Simulation summary

| crystal | symmetry | case | method | remark | result | lab value |
|---|---|---|---|---|---|---|
| chlorine impurity at the (112̄2)[11̄00] symmetric tilt boundary in hexagonal close-packed ruthenium | - | one solute per 0.95 nm² of boundary area | DFT-r2SCAN | only its sign was checked against measurements; the host has moments that may be an artifact | Rice-Wang embrittlement energy per solute atom, signed negative for embrittlers and positive for cohesion enhancers, solute not redistributed after cleavage -4.89 eV; segregation-induced change in ideal work of fracture per unit area, solute staying at its as-cleaved site -0.83 J/m² | - |
| formation of [AsO₂(HO₂)(OH)]⁻ and H₂O from [AsO₂(OH)₂]⁻ and H₂O₂ in aqueous media | - | ligand, in any protonation state: peroxide | ωB97M-V/SMD//B3LYP-D4 with 12 explicit outer waters plus a DLPNO-CCSD(T) correction found without them | not checked against measurements, and ωB97M-V/SMD's mean absolute error on binding constants is 1.8 log units | decimal logarithm of the equilibrium constant K at 25 °C -2.5 | - |
| gaseous NbF5 | - | 10 Pa diluted in 100 Pa N₂ | r2SCAN-D4//PBE0-D3(BJ) | not checked against measurements | log10 of the fraction of formula units in monomeric form at equilibrium at 100 °C -0.1; log10 of the fraction of formula units in monomeric form at equilibrium at 200 °C 0.0; log10 of the fraction of formula units in monomeric form at equilibrium at 300 °C 0.0; log10 of the fraction of formula units in monomeric form at equilibrium at 400 °C 0.0 | - |
| aq. HO₂⁻ oxidation of GeH₂(SiH₃)-SiH₃ (Ge-Si bond, cluster model for SiGe) | - | 2 more waters included explicitly, 1 mol dm⁻³ etchant, oxidation proceeds stepwise | LC-ωPBE-D3(BJ)/SMD//B3LYP-D4 | this method missed its lab check; the vibrations don't confirm a saddle | ΔG of TS1 for Si-O bond formation at 25 °C with respect to the separate reactants 37.8 kJ mol⁻¹ | - |
| Al₂O₃/As-terminated GaAs(001) | - | model's 5 As atoms bonded to two Ga and one Al in the GaAs in a stack | PBEsol on HSE06 geometries | atoms' shifts narrowly missed their lab check; one small model of the interface | mean initial-state ΔBE(As 3d) relative to the GaAs interior average -0.63 eV; minimum arsenic 3d binding energy shift excluding final-state effects, measured from the average line inside the GaAs -0.78 eV; maximum arsenic 3d binding-energy shift neglecting final-state relaxation, relative to the GaAs-interior mean -0.43 eV | - |
| otherwise H-covered Si(001)-2×1, with one As atom just under the site | - | reaction Cl* + H* → HCl(g) (recombinative desorption) at neighbouring atoms of two dimers in one row (Si-Cl and Si-H), 2.36 nm² cell | rev-vdW-DF2//r2SCAN+rVV10 | r2SCAN+rVV10 missed its lab check on barriers | activation barrier 1.89 eV; ΔE‡_rev (adsorbed products) 0.12 eV; maximum uphill energy along the full pathway through desorption, from any state to any later one 2.03 eV | - |
| polar Pca2_1 Hf₀.₅Zr₀.₅O₂(001) slab between the (110) faces of two molybdenum electrodes shorted together | - | 8 cation planes thick, ordered alloy, bcc Mo strained to fit the film, abrupt single-domain model, polarization counted from cubic fluorite, with Nb in place of all the outermost cations and 1/2 O added for each outermost cation at its top interface, polarized away from the top interface | r2SCAN+rVV10 | not checked against measurements | fraction of the bulk out-of-plane polarization retained at the center of the film 89 % | - |
| cubic Y2O3 | Ia-3 | N on O's site, charge 0, spin 1/2, about C1 symmetry, nucleus: O with 4 Y at 2.26 to 2.32 Å, 2.94 Å from the atom with the most spin | DFT-HSE06 | - | ¹⁷O principal hyperfine coupling constant (smallest in magnitude) -0.43 MHz; ¹⁷O HFC principal value A_ii (second largest in magnitude) -0.56 MHz; ¹⁷O A-tensor eigenvalue of largest magnitude -10.5 MHz; core-polarisation term of the isotropic ¹⁷O HFCC 2.54 MHz | - |
| zinc-blende ZnSe | F-43m | B on Zn's site | r2SCAN with HSE06 band edges + a hydrogenic model with r2SCAN's band mass | not converged with the cell's size; the host's gap may be too narrow; this method missed its lab check | (+1/0) level relative to the valence band maximum 2.40 eV; (+1/0) level's depth below the conduction band minimum 0.02 eV | ZnSe (F-43m): defect level below the conduction band 25.6 meV, or 0.0256 eV (for B, donor) |
| PtSi | Pnma | free-standing 0.72 nm thick (010) film, 4 atomic layers | DFT-r2SCAN | - | relaxed interlayer distance between layers 1 and 2 from the top 1.673 Å; relaxed interlayer distance between layers 2 and 3 from the top 1.831 Å; relaxed interlayer distance between layers 3 and 4 from the top 1.673 Å | - |
| interstitial H at the coincidence interface of B20 CoSi(001) with Ti(0001) | - | lowest-energy site, 1 solute atom per 1.15 nm², 6:15 coincidence of surface unit cells, 0° in-plane rotation, Ti strained by 3.4% and -0.5% | DFT-r2SCAN | an idealized interface, with no sites tried inside the Ti; the partner has distorted; the host has moments that may be an artifact; the interface was relaxed in a higher electronic state | solute-to-nearest-Ti distance for the H solute 1.85 Å; Hirshfeld spin moment of the H solute 0.01 μ_B; Voronoi polyhedral volume of the H solute atom 10.7 Å3 | - |
| first intermediate in the aqueous cleavage of the Si-N bond of Si(NH2)3-NHSi(CH3)3 (a cluster model of SiCN) by HF with H3O⁺ | - | 3 further explicit waters, etchant at 1 mol/L, its parts already together, associative path; at this point: adduct | ωB97M-V/SMD//B3LYP-D4 | - | WBI(Si–N_leaving) 0.74; charge of the central Si in Knizia's intrinsic atomic orbital scheme 1.79 e; leaving N atom charge (IAO) -1.16 e; Wiberg bond order (WBO) of the new silicon–fluorine bond 0.58 | - |